| Compound | Space group | Functional | Result |
|---|---|---|---|
| Ba2ScMg2Bi4 | C2/m, #12 | r2SCAN+rVV10 | elastic modulus c44 24.9 GPa; elastic modulus c55 25.3 GPa; elastic modulus c66 27.3 GPa; elastic modulus c15 1.0 GPa; elastic modulus c25 -4.1 GPa; elastic modulus c35 4.6 GPa |
| lead chloride iodide (PbICl) | Pnma, #62 | r2SCAN+rVV10 | average Bader charge of Pb 1.23 e; average Bader charge of I -0.54 e; average Bader charge of Cl -0.69 e |